Ti8Co17Al7 (Fm-3m) by r²SCAN → density 6.66 g/cm³, energy above competing phases 17 meV/atom, cohesive energy 5.01 eV/atom, states at Fermi level 0.26 per eV per atom
Y5Ge4Se14 (C2/m) by r²SCAN+rVV10 → density 4.82 g/cm³, energy above competing phases 80 meV/atom, cohesive energy 4.54 eV/atom, states at Fermi level 0.48 per eV per atom
AuSi7(P2O7)8 (P-1) by r²SCAN → density 3.18 g/cm³, energy above competing phases 28 meV/atom
FeMoO4Cl (P4/nmm) by r²SCAN+U+rVV10 → density 3.69 g/cm³, energy above competing phases 11 meV/atom
NiTi4O10 (I41/a) by r²SCAN → density 4.11 g/cm³, energy above competing phases 78 meV/atom, cohesive energy 6.22 eV/atom
BaMgF4 (Cmc2_1) by r²SCAN+rVV10 → density 4.63 g/cm³, energy above competing phases 8 meV/atom, cohesive energy 5.33 eV/atom; vs observed: density = 4.539 g/cm³ (orthorhombic, 293 K, X-ray density)
Cu2Ta4O11 (C2/c) by r²SCAN → density 8.18 g/cm³, energy above competing phases 34 meV/atom, cohesive energy 6.77 eV/atom
Lu2ZrO5 (Cmcm) by r²SCAN → density 7.24 g/cm³, energy above competing phases 37 meV/atom, cohesive energy 7.36 eV/atom
Zr7RhCdIn (P4/mmm) by r²SCAN → density 7.56 g/cm³, energy above competing phases 42 meV/atom, cohesive energy 5.16 eV/atom, states at Fermi level 0.82 per eV per atom
Ba4CoTa3O12 (Im-3m) by r²SCAN → density 8.12 g/cm³, cohesive energy 6.61 eV/atom
Dy2Ru2GaSi3 (P21/m) by r²SCAN → density 7.87 g/cm³, energy above competing phases 23 meV/atom, states at Fermi level 0.32 per eV per atom
Rb2NiAs2 (Cmcm) by r²SCAN → density 4.34 g/cm³, energy above competing phases -27 meV/atom, cohesive energy 2.90 eV/atom
rhombohedral Ca3SiO5 (R3m) by r²SCAN → density 3.09 g/cm³, cohesive energy 6.04 eV/atom; vs observed: density = 3.02 g/cm³ (hatrurite, X-ray density)
InIrO4 (Cmmm) by r²SCAN → density 8.64 g/cm³, energy above competing phases 29 meV/atom, cohesive energy 4.70 eV/atom
Gd(CN2)F (Pnma) by r²SCAN → density 5.12 g/cm³, energy above competing phases 69 meV/atom, cohesive energy 6.18 eV/atom
orthorhombic NdNiO3 by r²SCAN → density 7.55 g/cm³, energy above competing phases -69 meV/atom, states at Fermi level 0.11 per eV per atom
As2Te3 (P21/c) by r²SCAN+rVV10 → density 5.73 g/cm³, energy above competing phases 23 meV/atom, cohesive energy 2.71 eV/atom; vs observed: density = 6.1 g/cm³; As2Te3 (C2/m): cohesive energy = 2.64 eV per atom (heats of formation)
RbHf2Ti2N5 (R-3m) by r²SCAN → density 8.19 g/cm³, energy above competing phases 75 meV/atom, cohesive energy 6.31 eV/atom, states at Fermi level 0.19 per eV per atom
Lu2WO6 (P2/c) by r²SCAN → density 9.75 g/cm³, energy above competing phases -48 meV/atom, cohesive energy 7.02 eV/atom
ZrTa2C3 (Immm) by r²SCAN → density 11.60 g/cm³, energy above competing phases 11 meV/atom, cohesive energy 8.22 eV/atom, states at Fermi level 0.27 per eV per atom
As2Se3 (C2/m) by r²SCAN+D4 → density 5.27 g/cm³, energy above competing phases 19 meV/atom; vs observed: As2Se3 (amorphous): density = 4.6 g/cm³
Ta4Se9 (Cm), no spin by r²SCAN+D4 → density 6.95 g/cm³, states at Fermi level 0.582 per eV per atom
vaterite LuBO3 (C2/c) by r²SCAN → density 7.44 g/cm³, energy above competing phases -42 meV/atom, cohesive energy 7.14 eV/atom; vs observed: LuBO3 (phase not stated): density = 6.9 g/cm³
Mn2As (P4/nmm) by r²SCAN → density 6.52 g/cm³, energy above competing phases -2 meV/atom, cohesive energy 3.47 eV/atom, states at Fermi level 0.42 per eV per atom